Calculations on CO$_{4}$Th$_{3}$ (space group R$\bar{3}$m, no. 166) with r²SCAN yield a density of 10.06 g/cm³, an energy above competing phases of 33 meV/atom and a cohesive energy of 7.82 eV/atom.

Calculations on Cu$_{3}$Hf$_{4}$Ir$_{2}$ScSn$_{5}$ (space group C2, no. 5) with r²SCAN yield a density of 10.52 g/cm³, an energy above competing phases of -57 meV/atom and a cohesive energy of 5.39 eV/atom.

With r²SCAN, we obtain for Pr3Ru2Cu (space group Pnma) (no spin) a density of 8.26 g/cm³ and a states at Fermi level of 0.466 per eV per atom.

Calculations on MnSi$_{2}$Ti (space group Pbam, no. 55) with r²SCAN yield a density of 5.01 g/cm³, an energy above competing phases of -16 meV/atom, a cohesive energy of 4.89 eV/atom and a states at Fermi level of 0.31 per eV per atom.

Calculations on Cu$_{3}$HRh (space group C2/m, no. 12) with r²SCAN yield a density of 9.50 g/cm³, an energy above competing phases of 27 meV/atom, a cohesive energy of 3.88 eV/atom and a states at Fermi level of 0.37 per eV per atom.

Calculations on Co2RuO6 (space group R-3) with r2SCAN+rVV10 yield a density of 5.68 g/cm³, an energy above competing phases of 153 meV/atom and a cohesive energy of 4.81 eV/atom.

Calculations on Cs$_{7}$InSe$_{16}$Zn$_{12}$ (space group P1, no. 1) with r2SCAN+rVV10 yield a density of 5.03 g/cm³, an energy above competing phases of 62 meV/atom and a cohesive energy of 2.98 eV/atom.

With r²SCAN, we obtain for N$_{16}$Zr$_{15}$ (space group P$\bar{6}$m2, no. 187) a density of 6.88 g/cm³, an energy above competing phases of 23 meV/atom, a cohesive energy of 7.11 eV/atom and a states at Fermi level of 0.22 per eV per atom.

Calculations on CdCuMgS$_{4}$Tl (space group I$\bar{4}$, no. 82) with r2SCAN+rVV10 yield a density of 4.85 g/cm³, an energy above competing phases of 40 meV/atom and a cohesive energy of 3.48 eV/atom.

Calculations on Pd$_{3}$Se$_{4}$ (space group Fd$\bar{3}$m, no. 227) with r²SCAN yield a density of 7.19 g/cm³, an energy above competing phases of 36 meV/atom, a cohesive energy of 3.53 eV/atom and a states at Fermi level of 0.46 per eV per atom.

Calculations on C$_{3}$Mg$_{5}$Nb$_{2}$O$_{6}$Ti$_{2}$ (space group P$\bar{3}$m1, no. 164) with r²SCAN yield a density of 4.93 g/cm³, an energy above competing phases of 36 meV/atom, a cohesive energy of 6.14 eV/atom and a states at Fermi level of 0.13 per eV per atom.

Calculations on LaMoN$_{3}$ (space group Pna2$_{1}$, no. 33) with r²SCAN yield a density of 7.01 g/cm³, an energy above competing phases of 8 meV/atom and a cohesive energy of 5.88 eV/atom.

With r²SCAN, we obtain for O$_{2}$TaTi$_{3}$ (space group P$\bar{6}$m2, no. 187) a density of 7.99 g/cm³, an energy above competing phases of 113 meV/atom, a cohesive energy of 6.43 eV/atom and a states at Fermi level of 0.49 per eV per atom.

With r2SCAN+rVV10, we obtain for Ba$_{4}$Bi$_{4}$Ti (space group P$\bar{4}$2$_{1}$c, no. 114) a density of 6.18 g/cm³, an energy above competing phases of 176 meV/atom and a cohesive energy of 3.51 eV/atom.

Calculations on CaNbO3 (space group Pnma) with r²SCAN yield a density of 4.92 g/cm³, an energy above competing phases of 62 meV/atom, a cohesive energy of 6.47 eV/atom and a states at Fermi level of 0.33 per eV per atom.

Calculations on PtRh$_{2}$Sn (space group R$\bar{3}$m, no. 166) with r²SCAN yield a density of 13.90 g/cm³, an energy above competing phases of 35 meV/atom, a cohesive energy of 5.26 eV/atom and a states at Fermi level of 0.66 per eV per atom.

Calculations on Hg3(BF4)AsTe (space group P3m1) with r2SCAN+rVV10 yield a density of 7.07 g/cm³, an energy above competing phases of -63 meV/atom and a cohesive energy of 3.39 eV/atom.

With r²SCAN, we obtain for Ge$_{6}$Mn$_{6}$Nb (space group P6/mmm, no. 191) a density of 7.88 g/cm³, a cohesive energy of 3.96 eV/atom and a states at Fermi level of 0.243 per eV per atom.

With r²SCAN, we obtain for AcPd$_{2}$ (space group Cmcm, no. 63) a density of 10.69 g/cm³, an energy above competing phases of 29 meV/atom, a cohesive energy of 4.72 eV/atom and a states at Fermi level of 0.45 per eV per atom.

Calculations on ordered SnTe$_{0.5}$Se$_{0.5}$ (space group Pmc2$_{1}$, no. 26) with r²SCAN yield a density of 5.91 g/cm³, an energy above competing phases of 17 meV/atom and a cohesive energy of 3.16 eV/atom.

Calculations on Ir$_{3}$SnY$_{3}$ (space group Cmcm, no. 63) with r²SCAN yield a density of 10.55 g/cm³, an energy above competing phases of 39 meV/atom, a cohesive energy of 6.14 eV/atom and a states at Fermi level of 0.70 per eV per atom.

With r²SCAN, we obtain for O$_{8}$Th$_{3}$Zr (space group Pm$\bar{3}$m, no. 221) a density of 9.23 g/cm³, an energy above competing phases of 87 meV/atom and a cohesive energy of 7.85 eV/atom.

Calculations on Ga$_{3}$LaPd$_{2}$ (space group P6/mmm, no. 191) with GGA-PBEsol yield a density of 8.66 g/cm³, an energy above competing phases of 16 meV/atom and a states at Fermi level of 0.40 per eV per atom.

With r2SCAN+rVV10, we obtain for O$_{9}$Ti$_{2}$V$_{2}$ (space group C2/m, no. 12) a density of 3.60 g/cm³, an energy above competing phases of 48 meV/atom and a cohesive energy of 6.35 eV/atom.